Simulation summary

harmonic transition-state theory on RPBE//rev-vdW-DF2 run on reaction Ru(dmbd)(CO)3* → Ru(dmbd)(CO)2* + CO* on Al-terminated RuAl(100) precovered with 1.2 dmbd per nm², 1.61 nm² cell, dmbd: 2,3-dimethylbutadiene (remark: the barrier may be far too high, as the path may not begin at the reactant's lowest pose; the saddle has no imaginary mode on a rigid slab; may be too fast, as any rise to the separated fragments isn't counted; the reactant is unbound in this method, so this means little) finished: log10 of the forward rate constant in s⁻¹ at 200 °C = -5.5, log10 of the forward rate constant in s⁻¹ at 300 °C = -2.6, log10 of the forward rate constant in s⁻¹ at 400 °C = -0.6
harmonic transition-state theory on r²SCAN+rVV10//rev-vdW-DF2 run on surface reaction CH3CH(CH)O_ads → CH3CHCH_ads + O_ads on C54-type TiSi2(131) terminated by both Si and Ti atoms (axis convention a < b < c) (remark: the same calculation in rev-vdW-DF2 missed its lab check on barriers) finished: log10 of the forward rate constant in s⁻¹ at 200 °C = 5.2, log10 of the forward rate constant in s⁻¹ at 300 °C = 6.6, log10 of the forward rate constant in s⁻¹ at 400 °C = 7.6, 300 °C reverse rate constant per site at unit coverages, log10(k/s⁻¹) = -6.8
harmonic transition-state theory on rev-vdW-DF2 run on the reaction CH4* → CH3* + H* on Ni/Si-terminated NiSi(111) precovered with 5.2 CH3 per nm², 1.16 nm² cell (remark: this method missed its lab check on clean surfaces' barriers) finished: log10 of the forward rate constant in s⁻¹ at 200 °C = -6.0, log10 of the forward rate constant in s⁻¹ at 300 °C = -3.1, log10 of the forward rate constant in s⁻¹ at 400 °C = -1.1, 300 °C reverse rate constant per site at unit coverages, log10(k/s⁻¹) = 7.2, log10 of the reactive uptake coefficient at 300 °C, excluding site blocking by the layer = -14.8
harmonic transition-state theory on rev-vdW-DF2 run on elementary step MoOCl4* → MoCl4* + O* on tetragonal MoSi2(112) (Si termination) with N(CH3)2 pre-adsorbed at 3.2 per nm², slab cell with a surface area of 1.24 nm² (remark: this method missed its lab check on clean surfaces' barriers; only an estimate, as no saddle converged; may be too fast, as any rise to the separated fragments isn't counted) finished: log10 of the forward rate constant in s⁻¹ at 200 °C = 12.2, log10 of the forward rate constant in s⁻¹ at 300 °C = 12.2, log10 of the forward rate constant in s⁻¹ at 400 °C = 12.2, log10 of the reactive uptake coefficient at 300 °C, excluding site blocking by the layer = 0.0
harmonic transition-state theory on RPBE//rev-vdW-DF2 run on CCCHCHO(ads) → CHCHCC(ads) + O(ads) on the Ir(100) surface finished: log10 of the forward rate constant in s⁻¹ at 200 °C = 2.9, log10 of the forward rate constant in s⁻¹ at 300 °C = 4.6, log10 of the forward rate constant in s⁻¹ at 400 °C = 5.9, 300 °C reverse rate constant per site at unit coverages, log10(k/s⁻¹) = 2.3
harmonic transition-state theory on rev-vdW-DF2 run on CHCHNCH* dissociation to CHCHN* + CH* on NiAl(100)-Al (remark: this method missed its lab check on barriers) finished: log10 of the forward rate constant in s⁻¹ at 200 °C = 6.3, log10 of the forward rate constant in s⁻¹ at 300 °C = 7.5, log10 of the forward rate constant in s⁻¹ at 400 °C = 8.3, 300 °C reverse rate constant per site at unit coverages, log10(k/s⁻¹) = -2.8
harmonic transition-state theory on r²SCAN+rVV10//rev-vdW-DF2 run on SiClI* → SiCl* + I* on Si/Ti-terminated Ti5Si3(0001) (remark: the same calculation in rev-vdW-DF2 missed its lab check on barriers; run without spin, with rev-vdW-DF2's change with spin added; the program warned about an electronic state; further bonds break past the saddle) finished: log10 of the forward rate constant in s⁻¹ at 200 °C = 0.9, log10 of the forward rate constant in s⁻¹ at 300 °C = 3.0, log10 of the forward rate constant in s⁻¹ at 400 °C = 4.5, 300 °C reverse rate constant per site at unit coverages, log10(k/s⁻¹) = -5.2
harmonic transition-state theory on RPBE//rev-vdW-DF2 run on reaction HiPr-amd* → iPr-amd* + H* on Al/Cu-terminated η2-CuAl(001) (axes b < c < a), HiPr-amd: N,N'-diisopropylacetamidine, iPr-amd: N,N'-diisopropylacetamidinate (remark: the barrier may be far too high, as the path may not begin at the reactant's lowest pose) finished: log10 of the forward rate constant in s⁻¹ at 200 °C = 5.7, log10 of the forward rate constant in s⁻¹ at 300 °C = 7.2, log10 of the forward rate constant in s⁻¹ at 400 °C = 8.3, 300 °C reverse rate constant per site at unit coverages, log10(k/s⁻¹) = -0.4, log10 of the reactive sticking coefficient at 300 °C = -11.9
harmonic transition-state theory on rev-vdW-DF2 run on the reaction Si2H6* → SiH3SiH2* + H* on Si-terminated PtSi(011) (axes b < a < c) precovered with 5.1 F per nm², 1.58 nm² cell (remark: this method missed its lab check on clean surfaces' barriers; it may split as it lands) finished: log10 of the forward rate constant in s⁻¹ at 200 °C = 8.7, log10 of the forward rate constant in s⁻¹ at 300 °C = 9.4, log10 of the forward rate constant in s⁻¹ at 400 °C = 9.8
harmonic transition-state theory on r²SCAN+rVV10//rev-vdW-DF2 run on the reaction Si3H8* → SiH3SiHSiH3* + H* on Si-terminated tetragonal WSi2(112) precovered with 12.9 O per nm², 1.24 nm² cell (remark: the same calculation in rev-vdW-DF2 missed its lab check on clean surfaces' barriers; the surface itself rearranges; it may split as it lands; may include a further rebuilding of the surface) finished: log10 of the forward rate constant in s⁻¹ at 200 °C = 0.3, log10 of the forward rate constant in s⁻¹ at 300 °C = 2.3, log10 of the forward rate constant in s⁻¹ at 400 °C = 3.7
harmonic transition-state theory on rev-vdW-DF2 run on the reaction Hf(NH3)F4* → Hf(NH2)F4* + H* on Hf/N-terminated HfN(100) (remark: this method missed its lab check on barriers) finished: log10 of the forward rate constant in s⁻¹ at 200 °C = 1.9, log10 of the forward rate constant in s⁻¹ at 300 °C = 3.6, log10 of the forward rate constant in s⁻¹ at 400 °C = 4.8, 300 °C reverse rate constant per site at unit coverages, log10(k/s⁻¹) = -8.3
harmonic transition-state theory on optB88-vdW//rev-vdW-DF2 run on splitting of surface-bound SiH3Cl into adsorbed SiH2Cl and one hydrogen adatom on the silicon-terminated (10-12) face of TaSi2 precovered with 6.5 iodine atoms per square nanometer, slab cell with a surface area of 1.53 nm² (remark: the same calculation in rev-vdW-DF2 missed its lab check on clean surfaces' barriers; the surface itself rearranges; an adsorbed state may be short-lived; the barrier may be far too high, as the path may not begin at the reactant's lowest pose; the layer rearranges into a higher form than its reference, and a lower one may exist; the search may have missed a lower arrangement of the layer; getting through the layer probably has a higher barrier) finished: log10 of the forward rate constant in s⁻¹ at 200 °C = -2.1, log10 of the forward rate constant in s⁻¹ at 300 °C = 0.1, log10 of the forward rate constant in s⁻¹ at 400 °C = 1.7, 300 °C reverse rate constant per site at unit coverages, log10(k/s⁻¹) = 11.0
harmonic transition-state theory on r²SCAN+rVV10//rev-vdW-DF2 run on reaction Rh(acac)(cod)* → Rh(acac)* + cod* on Rh(211) precovered with 11.2 B per nm², 1.78 nm² cell, acac: acetylacetonate, cod: 1,5-cyclooctadiene (remark: the same calculation in rev-vdW-DF2 missed its lab check on clean surfaces' barriers; the surface itself rearranges; the barrier may be far too high, as the path may not begin at the reactant's lowest pose; DFT didn't follow the whole path; the slab's lower magnetic state isn't used; may be too fast, as any rise to the separated fragments isn't counted) finished: log10 of the forward rate constant in s⁻¹ at 200 °C = 5.3, log10 of the forward rate constant in s⁻¹ at 300 °C = 6.7, log10 of the forward rate constant in s⁻¹ at 400 °C = 7.7
harmonic transition-state theory on optB88-vdW//rev-vdW-DF2 run on reaction AlH2(dmap)* → AlH(dmap)* + H* on Al/Cu-terminated θ-CuAl2(101), dmap: 1-dimethylamino-2-propoxide (remark: the same calculation in rev-vdW-DF2 missed its lab check on barriers; a bond is so stretched that an adsorbate may be little more than its pieces; the path may not begin at the reactant's pose) finished: log10 of the forward rate constant in s⁻¹ at 200 °C = 9.6, log10 of the forward rate constant in s⁻¹ at 300 °C = 10.1, log10 of the forward rate constant in s⁻¹ at 400 °C = 10.5
harmonic transition-state theory on rev-vdW-DF2 run on elementary step SiHCl3* → SiHCl2* + Cl* on the Co/Si-terminated CoSi(100) surface precovered by 0.6 iPr-dad nm⁻², 1.56 nm² cell, iPr-dad: 1,4-diisopropyl-1,4-diazabutadiene (remark: this method missed its lab check on clean surfaces' barriers) finished: log10 of the forward rate constant in s⁻¹ at 200 °C = 8.0, log10 of the forward rate constant in s⁻¹ at 300 °C = 8.9, log10 of the forward rate constant in s⁻¹ at 400 °C = 9.5, 300 °C reverse rate constant per site at unit coverages, log10(k/s⁻¹) = 5.3, log10 of the reactive uptake coefficient at 300 °C, excluding site blocking by the layer = 0.0
harmonic transition-state theory on rev-vdW-DF2 run on dissociation of Al(CH3)2Cl* into Al(CH3)Cl* and CH3* on the Al-terminated Al3Ti(110) slab precovered by N(CH3)2 at 3.6 per nm², slab cell with a surface area of 1.4 nm² (remark: this method missed its lab check on clean surfaces' barriers; an adsorbed state may be short-lived; the layer rearranges into a higher form than its reference, and a lower one may exist; no saddle, as the path falls straight to the products; may be too fast, as any rise to the separated fragments isn't counted) finished: log10 of the forward rate constant in s⁻¹ at 200 °C = 8.3, log10 of the forward rate constant in s⁻¹ at 300 °C = 8.6, log10 of the forward rate constant in s⁻¹ at 400 °C = 8.9